Q: What does r²SCAN give for Ni4NbTi5 (space group P4/mmm)?
A: The density of states at the Fermi energy is 0.88 per eV per atom.